Calculated properties

crystal  case  method  remark  energy of mixing from NiGaS2Br2 and NiGaS2Cl2 as such sheets [meV/atom]
NiGaS2BrCl  two-dimensional structure  DFT (LDA)  doubtful: it includes the strain energy of another functional's geometry  -1.701